Calculated properties

Formula; Case; Method; Remark; Nuclear quadrupole coupling constant C_Q of ¹⁷O [MHz]
amorphous In-Ga-Zn oxide (In:Ga:Zn = 10:1:1); O atom (bonded to 3 In and 1 Zn at 1.99 to 2.28 Å) (the lower in coupling of 2 such), defect-free, quenched sample 2; HSE06 on r²SCAN geometries; "such values missed their lab check; a learned potential made the glass"; -1.40
In-Ga-Zn oxide (amorphous, 1:3:2 metal atomic ratio); "O atom (bonded to 2 Ga and 1 Zn; 3.44 Å from the defect) at interstitial H (charge +1; as a hydroxyl; nearest metals Zn at 2.5 Å, In at 2.7 Å, Zn at 2.8 Å, Ga at 3.0 Å and Zn at 3.0 Å)"; LAK on r²SCAN geometries; "such values missed their lab check; a learned potential made the glass"; 3.91